Compound, Symmetry, Case, Method, Remark, Result
In4P3As(11-20) slab, P3m1, film 8.4 angstroms in thickness, r2SCAN+D3(BJ)-ATM, -, conduction band minimum below the vacuum level 3.77 eV
Co4NiCu, R3, "Rh_Co defect (next to 6 Co, 3 Cu and 3 Ni), substituted fraction x = 1/16", HSE06, doubtful: the cell isn't fully relaxed, substitutional energy -0.38 eV
Ti5Ru2C3, R-3m, "v_Ti⁰ defect (site 1 of 3), 40 atoms per supercell", r²SCAN, -, mean radial shift ⟨Δr⟩ of the defect's first neighbours (negative if inward) 0.093 Å; maximum host-atom displacement 0.095 Å
ZrAuCu, P-6m2, -, LDA, -, density of states within about 0.4 eV of the Fermi energy 0.605 states/eV per atom